rev-vdW-DF2 predicts that the band of the O-H stretch of weakly hydrogen-bonded OH bonded to Si (one mode per cell) at the reacting site after the step O-H* + HfCl4 → O-HfCl3* + HCl on silicon (111) surface terminated with one OH group per outermost atom (in-plane cell area of 1.2 nm²) (remark: an idealized termination; the product may have lower forms) has a harmonic wavenumber of 3456 1/cm.

r2SCAN+rVV10 gives the band of the bend of OH bonded to two Hf (the higher in wavenumber of 2 such; one mode per cell) at the reacting site after the step N-H* + SiMe3(NMe2) → N-SiMe3* + HNMe2 on aminated m-HfO2(001) carrying 3.8 μ2-NH2 and 3.8 μ2-OH per nm² (in-plane cell area of 1.1 nm²) (remark: not checked against measurements; the product may have lower forms) an out-of-plane IR intensity per cell of 0.2 km/mol.